Crystal, Symmetry, Case, Method, Remark, Result
pristine Mo(110), -, "reaction SiMe2(NMe2)2 → SiMe2(NMe2)* + NMe2* (SiMe2(NMe2)2 = bis(dimethylamino)dimethylsilane), A = 1.12 nm², P = 10 Pa", transition-state theory on optB88-vdW//r2SCAN+rVV10, "r2SCAN+rVV10 missed its lab check on sticking probabilities; crowded by its periodic images; the product can fall back, so it assumes a further step that takes 1 s", "log₁₀ of the net reaction rate per surface site (s⁻¹) at 150 °C, side reactions ignored 4.3; log₁₀ of the net reaction rate per surface site (s⁻¹) at 250 °C, side reactions ignored 4.0; log₁₀ of the net reaction rate per surface site (s⁻¹) at 350 °C, side reactions ignored 0.9; log₁₀ of the net reaction rate per surface site (s⁻¹) at 450 °C, side reactions ignored -1.5"
amorphous SiO2 with 4.1 OH per nm², -, "tris(acetylacetonato)ruthenium adsorbed on a full inhibitor layer of acetic acid (bound by AcOH + OH* → C2H3O2* + H2O; 3.4 per nm²), less one molecule per cell,, 1.45 nm² cell, gas at 10 Pa", transition-state theory on HSE06-D3(BJ)//r2SCAN+rVV10, not checked against measurements; crowded by its periodic images; one patch of a glass that a learned potential made; the slab has a lower form; with estimated vibrations, "log10 of the equilibrium fractional coverage of the molecular (non-dissociated) precursor state at 250 °C, ignoring its reactions -4.9"
"Si(111), with one H on each top Si atom", -, "etch step H2O2(g) → H2O (near the surface, with no covalent bond to it) + O (on its neighbour Si and the site's own Si), with the surface's Si-Si (the named bond) parted (the first reaction of H2O2 near the Si-Si back bond of (*Si)2SiF2; once the site has reacted with 1 HF), 1.15 nm² cell", r2SCAN+rVV10, -, "O···O separation in the transition state, a bond that is broken 1.64 Å; lower limit of the imaginary vibrational frequency at the transition state 315 cm^-1"
hydroxylated wurtzite ZnO(0001) with 5.6×10¹⁴ cm⁻² bridging OH groups, -, "reaction O-ZnEt* + O3 → O-Zn(OOOEt)* (oxidant's insertion; following O-H* + ZnEt2 → O-ZnEt* + C2H6; the grafted Zn is bonded to one O and one OH of the surface), 1.08 nm² supercell", rev-vdW-DF2//r2SCAN+rVV10, not checked against measurements; the polar slab has an unscreened field, reaction energy relative to the separated reactants -2.83 eV
amorphous 10:1:1 indium-gallium-zinc oxide, -, "O atom (bonded to 2 In and 1 Ga; to 3 In and 1 Ga without the defect; 2.56 Å from the defect) at interstitial H (charge -1; as H on metal; nearest metals In at 1.8 Å, In at 1.9 Å, Ga at 3.1 Å, Ga at 3.3 Å and In at 3.3 Å)", HSE06 on r2SCAN geometries, such values missed their lab check; a learned potential made the glass; usually not the lowest form at this charge; includes a lasting rearrangement of the glass, nuclear quadrupole coupling constant C_Q of ¹⁷O 5.98 MHz
gaseous InCl2(StBu), -, name: (tert-butanethiolato)dichloroindium, binary-encounter-Bethe (BEB) theory on Hartree-Fock orbitals with an ωB97M-V threshold, not checked against measurements, peak electron-impact TICS 23.0 Å²; peak position of the electron-impact ionization cross section 74 eV
product complex of the gas-phase protolysis Pt(MeCp)(CH3)3 + HCOOH → Pt(HCOO)(CH3)3 + MeCpH, -, singlet; MeCpH: 1-methylcyclopentadiene, PBE0-D3(BJ)//ωB97X-D3(BJ), not checked against measurements, relative enthalpy at 298 K (vs. separated reactants) -20.1 kJ/mol
Ti-terminated rock-salt TiN(111) / hcp Ru(0001) junction, -, "bottom-up sequence, lattice matching 7:9 (surface cells), largest strain 1.2%, in-plane rotation of close-packed rows 19° per successive crystal", r2SCAN meta-GGA, an idealized interface, net Bader charge per unit area on the bottom TiN layer 7.3 e/nm²; Bader charge per area on the upper Ru (positive = electron loss) -7.3 e/nm²
pristine W(110), -, "reaction Ru(EtCp)2 → Ru(EtCp)* + EtCp* (Ru(EtCp)2 = bis(ethylcyclopentadienyl)ruthenium) at a full inhibitor layer of acetylacetone (enol) (bound by Hacac → C5H7O2* + ½ H2; 2.7 per nm²), A = 1.48 nm², P = 10 Pa", transition-state theory on rev-vdW-DF2//r2SCAN+rVV10, "not checked against measurements; a structure isn't fully relaxed; from a constrained structure, not a true saddle; the inhibitors move aside, over an unknown barrier; with estimated vibrations", "lg(k/s⁻¹) for the reaction starting from the adsorbed state, 250 °C -36.1"
amorphous Si₃N₄ surface with 4.3 NH₂ nm⁻² and 4.3 NH nm⁻², -, "reaction [C2H3O2]* + Mo(NtBu)2(NMe2)2 → NMe2* + [C2H3O2]Mo(NtBu)2(NMe2) (Mo(NtBu)2(NMe2)2 = bis(tert-butylimido)bis(dimethylamido)molybdenum) at a full inhibitor layer of acetic acid (bound by AcOH + NH2* → C2H3O2* + NH3; 4.3 per nm²), surface cell area 1.16 nm²", ωB97M-V//r2SCAN+rVV10, not checked against measurements; an unconfirmed saddle; its edge-sharing tetrahedra may be unusually reactive; one patch of a glass that a learned potential made; other bonds change too; the slab has a lower form, apparent barrier (transition state vs. separated reactants) 1.16 eV
4H-SiC, P6₃mc, "B_Si-Va_C complex, 4H polytype, charge 0, spin 1/2, on the hexagonal site of C and the quasi-cubic site of Si, about Cs symmetry, nucleus: C with 4 Si at 1.88 to 1.89 Å, 4.83 Å from the atom with the most spin, mean of 2 alike", HSE06 hybrid DFT, -, smallest-magnitude principal value of the ¹³C hyperfine tensor 23.2 MHz; intermediate-magnitude principal value of the ¹³C hyperfine tensor 23.5 MHz; principal ¹³C hyperfine coupling constant of largest magnitude 31.7 MHz; core polarisation term of the ¹³C isotropic HFCC -2.29 MHz
w-GaN:Sb with Sb at 4.17% of cation sites, -, "unstressed single-domain crystal, disorder represented by a single Ga₄₆Sb₂N₄₈ quasirandom cell", r2SCAN+rVV10, not checked against measurements, "piezoelectric stress coefficient e31 -0.36 C/m2; piezoelectric stress coefficient e15 -0.26 C/m2; piezoelectric stress constant e31,f of a clamped thin film -0.44 C/m2"
gas-phase reaction Al(C2H5)2(EtCp) → Al(C2H5)2(CH3) + cyclo[C(CH2)CHCHCHCH], -, -, transition-state theory on CCSD(T)//PBE0-D3(BJ) with Lindemann falloff, "the same calculation in ωB97M-V missed its lab check on main-group rates; a bond opens before this saddle, over an unknown barrier", "log10 of an upper bound on the rate constant in s⁻¹ at 300 °C, in 100 Pa of N₂ -4.7"
monoclinic (P21/c) Hf0.5Zr0.5O2 with Sc on 12.5% of the cation sites and compensating vacancies on 3.12% of the O sites, -, "clamped to the polar phase's (001) plane at 0% biaxial strain, in its own lowest orientation, one quasi-random Hf14Zr14Sc4O62 cell", r2SCAN+rVV10, -, ECN of Sc 6.1; average bond length of Sc 2.119 Å; ECN of Hf 6.5; average bond length of Hf 2.115 Å; ECN of Zr 6.6; average bond length of Zr 2.132 Å
H-terminated Ge(111) with one H per top-layer Ge atom, -, "reaction Ge-H* + Hf(NMe2)4 → Ge-Hf(NMe2)3* + HNMe2 (ligand exchange on a hydrogen-ended surface), 1.25 nm² supercell", ωB97M-V//r2SCAN+rVV10, not checked against measurements, "adsorption energy before reaction, E(adsorbed) − E(separated) -0.73 eV; energy of the separated products relative to the separated reactants -0.50 eV; reaction energy from separated reactants to adsorbed products, before desorption -0.90 eV; E_des of the gaseous product 0.40 eV"
clean RuAl(110) slab, -, "C atom (in C5MoO5; bonded to O and Mo; one of 2 alike) of reacted Mo(CO)6 (split into C5MoO5 (on Al and Ru) and CO (on Al and Ru)), surface coverage 1.00 nm⁻²", PBEsol ΔSCF on r2SCAN+rVV10 geometries, not checked against measurements; other products may be lower, "chemical shift ΔEb of the C 1s photoelectron line after adding the work function of the surface without adsorbates, taking C attached to O and Mo in gas-phase Mo hexacarbonyl as zero -2.82 eV"
"Se-vacancy defect in suspended monolayer SnSe with the puckered, black-phosphorus-like structure", -, -, r2SCAN+rVV10, such values missed their lab check, transition level ε(0/+1) measured from the VBM 0.33 eV; transition level ε(0/+1) measured down from the CBM 1.06 eV; CTL (+1/0) w.r.t. vacuum -4.32 eV
the gas-phase reaction ZnH(tBu) → ZnH2 + Me2C=CH2, -, -, ωB97M-V//PBE0-D3(BJ), not checked against measurements, ΔH(298 K) of reaction 67.3 kJ/mol; reaction free energy at 298 K and 1 bar 23 kJ/mol; reaction free energy at 500 K and 1 bar -7 kJ/mol; reaction free energy at 700 K and 1 bar -36 kJ/mol
reaction Ni(CH2CHCH2)2(g) + AlI3(g) → NiAl(s) + 3 C2H2(g) + 1/2 H2(g) + 3 HI(g), -, -, RPBE//rev-vdW-DF2, "this method missed its lab check, putting depositions too far uphill", electronic contribution to the reaction energy 7.26 eV; reaction Gibbs energy at 200 °C with all gaseous species at partial pressures of 1 bar 3.52 eV; reaction Gibbs energy at 300 °C with all gaseous species at partial pressures of 1 bar 2.88 eV; reaction Gibbs energy at 400 °C with all gaseous species at partial pressures of 1 bar 2.23 eV
Ag, Fm-3m, -, r2SCAN meta-GGA, not checked against measurements, "area-normalised bulk conductance in the ballistic limit ([011] direction, 300 K) 0.907 ×10¹⁵ S/m²"
a-HfO₂/a-InGa₃Zn₂O₈ stack, -, Ga atom (bonded to 4 O at 1.79 to 1.85 Å; 3.1 Å from the defect's centre; 2.1 Å into the amorphous InGa3Zn2O8 from the interface) at C on O's site with added H (charge +3; 0.7 Å into the amorphous InGa3Zn2O8 from the interface) in a stack, r2SCAN ΔSCF on HSE06 geometries, atoms' shifts narrowly missed their lab check; one small model of the interface; includes a wider rearrangement of the stack; atoms move off their sites; a lower structure may be missing, change in the same atom's Ga 2p binding energy on introducing the defect 0.73 eV
tetragonal (P42/nmc) HfO2 with C on 3.12% of the cation sites, -, "stress-free, one quasi-random Hf31CO64 cell", HSE06 on r2SCAN+rVV10 geometries, "not checked against measurements; the tetragonal cell is distorted, and is tetragonal only on average", calculated bandgap (counting any defect levels) 6.10 eV
bare monoclinic-phase HfO₂ (001) substrate, -, "F atom (in F5W; bonded to W, and to 2 Hf of the surface) of reacted WF6 (split into F5OW (with O from the slab, on Hf) and F (on Hf)), surface coverage 0.95 nm⁻²", r2SCAN ΔSCF on r2SCAN+rVV10 geometries, "its lab check passed, but had no case like this; the surface is metastable, as it has a lower form; other products may be lower", "F 1s core ionization energy (relative to the vacuum level of the surface with no adsorbate, calibrated using one experimental peak) 692.48 eV"
the gas-phase reaction Al(EtCp)(CH3)2 → Al(cyclo[C(CH2CH2)CHCHCHCH])(CH3) + CH4, -, -, r2SCAN-D4//PBE0-D3(BJ), the same calculation in ωB97M-V missed its lab check on main-group barriers, activation enthalpy at 298 K (one step) 187.1 kJ/mol